TaVCu6Zn4 (I4/mmm, no. 139) (under 20 GPa pressure) was studied in DFT-r2SCAN, where its volume equals 11.6 Å³/atom. Within r²SCAN+D3(BJ)-ATM, Ba4N2HCl (R-3m) (remark: without LO-TO splitting) is found to have a highest zone-center phonon of 751 cm-1. PtAsTe (Pmn21, no. 31) was studied in DFT-PBEsol, where its density of states within about 0.2 eV of the Fermi level equals 0.514 states/eV per atom, its shear modulus (Hill average) equals 32.80 GPa, its Young's modulus (Hill average) equals 90.08 GPa, its Poisson's ratio (Hill average) equals 0.373, its longitudinal speed of sound in a polycrystal equals 4.014 km/s and its transverse speed of sound in a polycrystal equals 1.806 km/s. BaMn2Sb2 (I4/mmm, no. 139) (uniaxially strained by +2% along [100]) was studied in MACE-MPA-0 (machine-learned potential) (remark: not the ground state), where its lowest optical phonon at the zone centre (negative if imaginary) equals 47.13 cm⁻¹.